DFT results

We ran MACE-MPA-0 (machine-learned potential) on Zr₅NO₂ (space group C2/c) and found that its average volume per atom is 15 Å^3/atom.